Compound  System  Functional  Remark  Result
Al–ligand bond scission in adsorbed Al(N(CH3)2)3F yielding surface-bound Al(N(CH3)2)2F and N(CH3)2 fragments on Al/Ir-terminated IrAl(110)  -  optB88-vdW//rev-vdW-DF2  this method puts whole depositions too far uphill  reaction energy relative to isolated adsorbed species, without coadsorbate interactions -0.52 eV
Mo(CH3C(O)CHC(CH2)O)* → Mo* + CH3C(O)CHC(CH2)O* on Mo(321)  -  optB88-vdW//rev-vdW-DF2  this method puts whole depositions too far uphill  reaction energy relative to isolated adsorbed species, without coadsorbate interactions -0.06 eV
hydroxylated monoclinic ZrO2(-111), with 4.5 bridging OH per nm²  reaction C2H3O2* + H2 → AcOH + H* at a full inhibitor layer of acetic acid (bound by AcOH + OH* → C2H3O2* + H2O; 4.5 per nm²), 1.33 nm² cell  ωB97M-V//r2SCAN+rVV10  r2SCAN+rVV10 missed its lab check on layers' densities and losses  reaction energy to the adsorbed products, relative to the separated reactants 1.04 eV; reaction energy to the fully separated products, referenced to the separated reactants 2.35 eV; product desorption energy 1.31 eV
the reaction Al(CH3CH(CH2)CH3)2I* → Al(CH3CH(CH2)CH3)2* + I* on Al-terminated θ-CuAl2(001)  -  optB88-vdW//rev-vdW-DF2  this method puts whole depositions too far uphill  reaction energy relative to isolated adsorbed species, without coadsorbate interactions 0.17 eV
bare Ru(0001) slab  reaction NiCp2 → Ni(C5H5)* + C5H5* (NiCp2 = bis(cyclopentadienyl)nickel), cell footprint 1.01 nm²  r2SCAN+rVV10  not checked against measurements  ΔE_rxn (separated reactants → adsorbed products, surface annealed) -4.19 eV
the reaction ring-C6* → chain-C6* on Al/Sc-terminated Al3Sc(111)  chain-C6: a chain of bare carbon atoms, ring-C6: a ring of bare carbon atoms  RPBE//rev-vdW-DF2  not checked against measurements  reaction energy relative to isolated adsorbed species, without coadsorbate interactions 0.48 eV
hydroxylated rutile SnO2(110) at terminal and bridging OH coverages of 4.7 and 4.7 per nm²  reaction O-H* + GaEt3 → O-GaEt2* + C2H6 (first ligand exchange), cell cross-section 1.29 nm² parallel to the surface  r2SCAN+rVV10  not checked against measurements; other bonds change too; sensitive to the slab's thickness  reaction energy with both reactants and products at infinite separation -2.23 eV; reaction energy from separated reactants to adsorbed products, before desorption -2.44 eV; E_des of the gaseous product 0.21 eV
SiBrCH3* → CH3* + SiBr* on the Si-terminated TiSi(210) surface (b < c < a)  -  RPBE//rev-vdW-DF2  not checked against measurements  reaction energy relative to isolated adsorbed species, without coadsorbate interactions 0.93 eV